ωB97M-V//ωB97X-D3(BJ) predicts that the gas-phase dissociation BH3(PH3) → BH3 + PH3 (remark: not checked against measurements) has a D_0 of 0.90 eV.

r2SCAN-D4//ωB97X-D3(BJ) predicts that the gas-phase dissociation NbCl4(NCO) → NbCl3(NCO) + Cl (remark: not checked against measurements) has a D_0 of 3.24 eV.

PBE0-D3(BJ)//ωB97X-D3(BJ) predicts that the gas-phase dissociation SiH2(py) → SiH2 + pyridine (py: pyridine) (remark: not checked against measurements) has a D_0 of 1.45 eV.

ωB97M-V//ωB97X-D3(BJ) gives the gas-phase dissociation GeMe3(NHMe) → GeMe3 + NHMe (remark: not checked against measurements) a D_0 of 3.48 eV.

CCSD(T)//ωB97X-D3(BJ) predicts that the vapor-phase elimination of atomic F from HfOF₂ to give HfOF (remark: not checked against measurements) has a D_0 of 6.34 eV.

PBE0-D3(BJ)//ωB97X-D3(BJ) gives the gas-phase dissociation GeH(OMe)3 → GeH(OMe)2 + OCH3 (remark: not checked against measurements) a D_0 of 3.64 eV.

ωB97M-V//ωB97X-D3(BJ) gives the gas-phase dissociation SbCl2I → SbCl2 + I (remark: not checked against measurements) a D_0 of 2.02 eV.

CCSD(T)//ωB97X-D3(BJ) gives the loss of CO from RhBr(CO)₃ to give RhBr(CO)₂ in the gas phase (remark: not checked against measurements) a D_0 of 1.37 eV.

r2SCAN-D4//ωB97X-D3(BJ) gives the gas-phase dissociation RhMe2 → RhMe + CH3 (remark: not checked against measurements; a ground state's spin is unsure) a D_0 of 2.36 eV.

CCSD(T)//ωB97X-D3(BJ) gives the gas-phase dissociation XeF2 → XeF + F (remark: not checked against measurements) a D_0 of 2.52 eV.

ωB97M-V//ωB97X-D3(BJ) predicts that the gas-phase dissociation ReO(OMe) → Re(OMe) + O (remark: not checked against measurements) has a D_0 of 6.90 eV.

B2GP-PLYP-D3(BJ)//ωB97X-D3(BJ) predicts that the gas-phase dissociation TeH(OEt) → Te(OEt) + H (remark: not checked against measurements) has a D_0 of 2.53 eV.

CCSD(T)//ωB97X-D3(BJ) gives the vapor-phase elimination of atomic I from PO₂I to give PO₂ (remark: not checked against measurements) a D_0 of 2.14 eV.

r2SCAN-D4//ωB97X-D3(BJ) gives the gas-phase dissociation Hf(EtCp)(NMe2)2 → Hf(EtCp)(NMe2) + NMe2 (remark: not checked against measurements) a D_0 of 3.94 eV.

PBE0-D3(BJ)//ωB97X-D3(BJ) predicts that the vapor-phase elimination of atomic Cl from GeCl(OH) to give Ge(OH) (remark: not checked against measurements) has a D_0 of 4.28 eV.

PBE0-D3(BJ)//ωB97X-D3(BJ) gives the gas-phase dissociation La(iPr-fmd) → La + iPr-fmd (iPr-fmd: N,N'-diisopropylformamidinato) (remark: not checked against measurements; a ground state's spin is unsure; an atom's spin-orbit lowering may be too small) a D_0 of 4.26 eV.

ωB97M-V//ωB97X-D3(BJ) predicts that the vapor-phase elimination of atomic F from NbF₄(NCO) to give NbF₃(NCO) (remark: not checked against measurements) has a D_0 of 5.12 eV.

B2GP-PLYP-D3(BJ)//ωB97X-D3(BJ) predicts that the gas-phase dissociation AlMe2(CH2tBu) → AlMe(CH2tBu) + CH3 (remark: not checked against measurements) has a D_0 of 3.43 eV.

PBE0-D3(BJ)//ωB97X-D3(BJ) predicts that the gas-phase dissociation SnMe3(vinyl) → SnMe3 + C2H3 (remark: not checked against measurements) has a D_0 of 3.20 eV.

B2GP-PLYP-D3(BJ)//ωB97X-D3(BJ) predicts that the gas-phase dissociation LaMe → La + CH3 (remark: not checked against measurements; spin-contaminated; an atom's spin-orbit lowering may be too small) has a D_0 of 2.67 eV.

r2SCAN-D4//ωB97X-D3(BJ) predicts that the gas-phase dissociation NbCl5(OH2) → NbCl4(OH2) + Cl (remark: not checked against measurements) has a D_0 of 3.13 eV.

PBE0-D3(BJ)//ωB97X-D3(BJ) predicts that the gas-phase dissociation RuEt → Ru + C2H5 (remark: not checked against measurements; a species has a lower, rearranged form; an atom's spin-orbit lowering may be too small) has a D_0 of 2.05 eV.

r2SCAN-D4//ωB97X-D3(BJ) predicts that the gas-phase dissociation AlMe2(SiMe3) → AlMe(SiMe3) + CH3 (remark: not checked against measurements) has a D_0 of 3.14 eV.

B2GP-PLYP-D3(BJ)//ωB97X-D3(BJ) gives the gas-phase dissociation Si(NH2)(NMe2)3 → Si(NH2)(NMe2)2 + NMe2 (remark: not checked against measurements) a D_0 of 4.22 eV.